Calculated properties

Compound & Space group & Case & Functional & Remark & Result \\
\hline
indium gallium aluminum oxide InGaAl2O6 & R-3 & indium-site titanium (Ti_In), substitution level 1/4 & DFT (r2SCAN) & doubtful: the run may have ended in a false, metastable or unconverged electronic or spin state & substitution energy -3.01 eV \\
intermetallic Mg4YAu5 & P4/mmm & gold-site gallium (Ga_Au) (site 1 of 3), substitution level 1/20 & PET-OMat-S (machine-learned potential) & - & substitution energy 0.93 eV \\
intermetallic Co3PdNi6 & P21/m & palladium-site iron (Fe_Pd), substitution level 1/4 & DFT (PBEsol) & - & lattice constant a 7.831 Å; lattice constant b 3.488 Å; lattice constant c 7.890 Å; mean distance from the doped site to its 12 nearest neighbours 2.508 Å; change in volume per atom -0.834 % \\
intermetallic RuIr8 & - & film with its surfaces parallel to the (110) planes, approx. thickness: 12 Å, orientation: {100} (parent cubic basis), substitution: Ni for outermost Ir & DFT (r2SCAN) & - & density of states within about 0.2 eV of the Fermi level 1.138 states/eV per atom \\
Sc3RhCu2Al3 & P-62m & - & DFT (r2SCAN) & - & volume 16.8 Å³/atom \\
MoSSe3Ta & P3m1 & neutral tantalum-site vacancy (V_Ta) (next to 3 S and 3 Se), 48-atom supercell, referenced to the pure elements & PET-OMAD-S (machine-learned potential) & doubtful: it includes the strain energy of another functional's geometry & formation energy 4.56 eV \\
intermetallic Ru2CuAl6 & C2/m & - & MACE-MPA-0 (machine-learned potential) & - & formation energy -0.47 eV/atom \\
Y3Pd8Au & Cm & - & DFT (r2SCAN) & - & lattice constant a 9.256 Å; lattice constant b 5.342 Å; lattice constant c 9.335 Å \\
calcium scandium platinum phosphide Ca2ScPt7P3 & I-4m2 & neutral platinum-site vacancy (V_Pt) (site 1 of 4), 26 atoms/cell & DFT (r2SCAN) & - & density of states within about 0.4 eV of the Fermi level 0.330 states/eV per atom \\
zirconium zinc nitride Zr8ZnN4 & P-1 & neutral nitrogen-site vacancy (V_N), 26 atoms/cell & DFT (r2SCAN) & - & density of states within about 0.4 eV of the Fermi level 0.621 states/eV per atom \\
calcium indium tin germanide Ca4InSnGe4 & P4/m & - & MS2 & doubtful: it includes the strain energy of another functional's geometry & formation energy -0.57 eV/atom \\
Cd3Hg2ZnSe6 & Pm & - & DFT (r2SCAN) & - & lattice constant a 7.435 Å; lattice constant b 4.286 Å; lattice constant c 10.53 Å \\
intermetallic RuPdZnGa & F-43m & - & r2SCAN+rVV10 & - & volume 13.5 Å³/atom \\
trisodium hexafluoroferrate (Na3FeF6) & P21/c & neutral iron-site vacancy (V_Fe), 40 atoms/cell & hybrid DFT (HSE06) & - & computed gap between filled and empty levels 1.333 eV; net spin moment of the cell 12 μB; largest spin moment on one atom 3.418 μB \\
Al2CoHf2Ir2Ni & P-4m2 & - & TM & - & net magnetic moment 0.15 μB/atom \\
Ge3SiSn2 & I-4m2 & neutral germanium-site vacancy (V_Ge) (next to 4 Sn), 30 atoms/cell & rev-vdW-DF2 & - & density of states within about 0.4 eV of the Fermi level 0.181 states/eV per atom \\
SnGe5SSe5 & Pm & P substituting for Se (site 5 of 5), 1 in 10 & hybrid DFT (HSE06) & - & computed gap between filled and empty levels 0.000 eV \\
intermetallic BaAg2Bi2 & Cmme & bismuth-site gold (Au_Bi) (5-fold site), substitution level 1/12 & DFT (r2SCAN) & doubtful & density of states within about 0.4 eV of the Fermi level 0.261 states/eV per atom \\
intermetallic TaNb & R-3m & - & HISS & - & density of states within about 0.4 eV of the Fermi level 0.646 states/eV per atom; shear modulus (Hill average) 70.16 GPa; Young's modulus (Hill average) 189.2 GPa; highest zone-centre vibration of the computed cell 335.2 cm⁻¹; energy of mixing from Nb and Ta in the Fd-3m structure -48.76 meV/atom; Poisson's ratio (Hill average) 0.349 \\
V5Cr & Cmmm & (100) surface, 8.3 Å film & hybrid DFT (HSE06) & - & density of states within about 0.2 eV of the Fermi level 0.861 states/eV per atom \\
Ni2PSiY(100) slab & I4mm & d_slab = 3.9 Å & DFT (r2SCAN) & - & work function 3.95 eV \\
intermetallic PdAuSnBi & P3m1 & - & DFT (r2SCAN) & - & formation energy -0.23 eV/atom \\
intermetallic HfFePtAl & F-43m & aluminum-site gallium (Ga_Al), substitution level 1/8 & DFT (PBEsol) & - & density of states within about 0.4 eV of the Fermi level 0.504 states/eV per atom; spin polarisation near the Fermi level 41.36 %; net spin moment of the cell 7.959 μB; largest spin moment on one atom 1.111 μB \\
intermetallic ZrTi4Co & P4/mmm & - & hybrid DFT (HSE06) & - & computed band gap 0.00 eV \\
Au8In & C2/m & (100) surface, 8.6 Å film & DFT (PBEsol) & doubtful & density of states within about 0.2 eV of the Fermi level 0.312 states/eV per atom \\
intermetallic TiTaW2Co12 & Amm2 & neutral tungsten-site vacancy (V_W) (site 1 of 2), 32-atom supercell, referenced to the pure elements & DFT (r2SCAN) & doubtful: the cells may be in different spin or electronic states, so their differences needn't come from the stated change & formation energy 1.52 eV \\
intermetallic TaNi14Zn & P4/mmm & neutral tantalum on the nickel site (Ta_Ni) (site 2 of 5), 32 atoms/cell & PBEsol+DMFT & - & largest lasting moment of a d shell in the paramagnet 0.362 μB; largest instantaneous moment of a d shell 1.050 μB \\
intermetallic AuIn2 & Fm-3m & - & r2SCAN+rVV10 & - & density of states within about 0.4 eV of the Fermi level 0.297 states/eV per atom \\
Ge2Ni4Sc3Si2 & Immm & neutral germanium on the silicon site (Ge_Si), 33 atoms/cell & MGGAC & - & density of states within about 0.4 eV of the Fermi level 0.475 states/eV per atom \\
intermetallic FeCo8Ni3 & P-31m & - & MEAM (force field) & - & lowest optical phonon at the zone centre (negative if imaginary) 107.2 cm⁻¹ \\
Y2ZnAl & Fm-3m & Ga substituting for Zn, 1 in 8 & hybrid DFT (HSE06) & - & substitution energy -0.52 eV \\
intermetallic TiAl4 & I4/m & - & DFT (PBEsol) & - & computed band gap 0.00 eV \\